DFT results

Calculations on BaSrBi4O8 [Cm] with r2SCAN+D3(BJ) (remark: doubtful) yield a hole effective mass mh* harmonically averaged over directions of 1.863 m_0.
With rVV10, we obtain for AgInP2Se6 [P-31c] (remark: doubtful: the gap is so narrow that the bands may be inverted) a hole effective mass mh* harmonically averaged over directions of 1.716 m_0.
With DFT-PBEsol, we obtain for Cs3RbAu4O4 [Imm2] (remark: doubtful) a hole effective mass mh* harmonically averaged over directions of 4.482 m_0.
Calculations on a sheet of As4S3Te3 [Cm] (1 layer) with rev-vdW-DF2 yield a hole effective mass mh* harmonically averaged over directions of 0.298 m_0.
With DFT-HSE06, we obtain for Na4Se3S [P3m1] (remark: doubtful) a hole effective mass mh* harmonically averaged over directions of 0.833 m_0.
With DFT (LDA), we obtain for Cd4ZnHgS4Se2 [Cm] a hole effective mass mh* harmonically averaged over directions of 0.251 m_0.
With DFT-PBEsol, we obtain for Mg2Zn3SSe4 [Imm2] a hole effective mass mh* harmonically averaged over directions of 0.415 m_0, a modulus of rigidity (Hill average) of 22.31 GPa, a VRH-averaged elastic modulus E of 59.49 GPa, a Poisson's ratio (Voigt–Reuss–Hill average) of 0.333 and a vL (polycrystal) of 4.577 km/s.
With DFT-PBEsol, we obtain for Rb2CuAuCl2Br4 [I4/mmm] a hole effective mass mh* harmonically averaged over directions of 0.241 m_0.
With TASK, we obtain for TiRuIrAl [F-43m] a hole effective mass mh* harmonically averaged over directions of 0.174 m_0.
With DFT-r2SCAN, we obtain for zinc-blende MgSe [F-43m] a hole effective mass mh* harmonically averaged over directions of 0.571 m_0.
Calculations on BaSr2Te2S [C2/c] with DFT-r2SCAN yield a hole effective mass mh* harmonically averaged over directions of 0.451 m_0, a modulus of rigidity (Hill average) of 22.99 GPa, a VRH-averaged elastic modulus E of 57.10 GPa, a BaSr2S3–BaSr2Te3 mixing energy (C2/c endmembers as reference) of 44.48 meV atom⁻¹, a Poisson's ratio (Voigt–Reuss–Hill average) of 0.242 and a vL (polycrystal) of 3.848 km/s.
Calculations on La5YC3Se3 [Cm] with HSEsol (remark: doubtful) yield a hole effective mass mh* harmonically averaged over directions of 0.744 m_0.
Calculations on InAl4As3Sb2 [Cm] with MS-B86bl yield a hole effective mass mh* harmonically averaged over directions of 0.209 m_0.
With DFT (LDA), we obtain for InTaOBr4 [C2] a hole effective mass mh* harmonically averaged over directions of 0.459 m_0.
Calculations on Cd4ZrTiO8 [P2221] with DFT-r2SCAN yield a hole effective mass mh* harmonically averaged over directions of 1.604 m_0, a median optical excitation energy of 6.998 eV and a Cd2TiO4–Cd2ZrO4 mixing energy (P4322 endmembers as reference) of 4.260 meV atom⁻¹.
Calculations on LuS2 [C2/m] with r2SCAN+D4 yield a hole effective mass mh* harmonically averaged over directions of 0.828 m_0.
With DFT-PBEsol, we obtain for Pb2Ti4O9Cl2 [C2/m] (remark: doubtful) a hole effective mass mh* harmonically averaged over directions of 2.056 m_0.
With DFT-r2SCAN, we obtain for Te2SeSO8 [Cm] a hole effective mass mh* harmonically averaged over directions of 3.492 m_0, a median optical excitation energy of 6.967 eV and a TeSO4–TeSeO4 mixing energy (Ima2 endmembers as reference) of -0.835 meV atom⁻¹.
With DFT-r2SCAN, we obtain for Cs2BaSrTe2F2 [P4mm] (remark: doubtful) a hole effective mass mh* harmonically averaged over directions of 1.470 m_0.
With DFT-PBEsol, we obtain for Ba4SrCaO6 [C2/m] (remark: doubtful) a hole effective mass mh* harmonically averaged over directions of 0.912 m_0.
With DFT-r2SCAN, we obtain for BaTaSbO6 [P312] a hole effective mass mh* harmonically averaged over directions of 2.124 m_0, a modulus of rigidity (Hill average) of 40.54 GPa, a VRH-averaged elastic modulus E of 106.5 GPa, a BaTa2O6–BaSb2O6 mixing energy (P-31m endmembers as reference) of 33.23 meV atom⁻¹, a Poisson's ratio (Voigt–Reuss–Hill average) of 0.314 and a vL (polycrystal) of 4.887 km/s.
Calculations on In4Al4Se3S5 [Pm] with r2SCAN+rVV10 yield a hole effective mass mh* harmonically averaged over directions of 0.623 m_0 and an InAlS2–InAlSe2 mixing energy (Pnma endmembers as reference) of 13.05 meV atom⁻¹.
With MVS, we obtain for BaPbO2 [Pmc21] a hole effective mass mh* harmonically averaged over directions of 0.591 m_0.
Calculations on Ba3SrNb2O9 [P-3m1] with DFT-r2SCAN (remark: doubtful) yield a hole effective mass mh* harmonically averaged over directions of 1.844 m_0.